First-principles data

According to r2SCAN+rVV10, Cu2CSe3 (space group Imma) has a formation energy from the elements of 0.19 eV/atom.
At the r2SCAN level, the (210) facet of chrysoberyl (beryllium aluminate) shows a γ_surf of 2.16 J/m².
At the r2SCAN level, the (21-31) surface of Sc6SbO12 (space group R-3) shows an ionization energy of 6.41 eV.
At the r2SCAN+rVV10 level, Li₂InBi (space group Fm3̄m, No. 225) shows a net magnetic moment μ of 0.00 μ_B/atom.
At the r2SCAN+rVV10 level, MgV₂Se₄ (space group P2/c, No. 13) shows a maximum local moment m_max of 1.89 μB, a saturation magnetization of 0.32 T and an energy change from FM to the most stable non-FM ordering of 6 meV per magnetic atom.
At the r2SCAN level, a Fe₃MoO₆(110) slab (space group Ia3̄, No. 206) shows a γ_surf of 1.04 J/m².
According to DD-RSH-CAM with spin-orbit coupling, indium vanadate (space group P3₁21, No. 152) has a calculated DD-RSH-CAM direct–fundamental gap difference Eg,dir − Eg of 0.04 eV.
At the r2SCAN+U+rVV10 level, FeSeF₇ (space group R3c, No. 161) shows a density of 2.87 g cm⁻³ and a decomposition energy (negative if stable) of 46 meV per atom.
According to r2SCAN, Ti₃Si₄ (space group Cmcm, No. 63) has a cell volume per atom of 14.6 Å³/atom.
According to r2SCAN, the (103) surface of Mn4Ir3Al4 (space group P4/mmm) has a γ_surf of 2.07 J/m².
According to r2SCAN, BaIrP (space group P2₁3, No. 198) has a formation energy from the elements of -1.09 eV/atom.
According to r2SCAN, VPd5 (space group C2/m) has a shear modulus G of 66 GPa and an elastic modulus of 177 GPa.
At the r2SCAN+rVV10 level, MoSn₃As₆ (space group P1̄, No. 2) shows a cell volume per atom of 22.4 Å³/atom.
According to r2SCAN+U, CuCoInO₄ (space group R3m, No. 160) has a cell volume per atom of 11.5 Å³/atom.
According to r2SCAN, Sc₂Mn₃Ge (space group Ama2, No. 40) has a shear modulus G of 66 GPa and an elastic modulus of 152 GPa.
According to r2SCAN, Ca₃CTe (space group I4/mmm, No. 139) has a net magnetic moment μ of 0.00 μ_B/atom.
At the r2SCAN level, GaRuO₄ (space group I4₁md, No. 109) shows a cell volume per atom of 10.3 Å³/atom.
At the r2SCAN level, PbYF7 (space group P21) shows a formation energy from the elements of -3.15 eV/atom.
At the r2SCAN level, Fe₉Pd₉Pt₈ (space group P4/m, No. 83) shows a formation energy from the elements of -0.24 eV/atom.
According to r2SCAN+rVV10, a CoRhBi₃(010) slab (space group Cmmm, No. 65) has an electron work function of 4.01 eV.
According to r2SCAN, a Fe₉Si(101) slab (space group P4/mmm, No. 123) has an electron work function of 3.89 eV.
At the r2SCAN level, YPdF₇ (space group P2₁, No. 4) shows a net magnetic moment μ of 0.00 μ_B/atom.
At the r2SCAN level, Ni₉Ge (space group P4/mmm, No. 123) shows a cell volume per atom of 10.7 Å³/atom.
According to r2SCAN+rVV10, HgGeMoBr6 (space group P-1) has a density of 5.26 g cm⁻³, a decomposition energy (negative if stable) of 37 meV per atom and a cohesive energy of 2.80 eV/atom.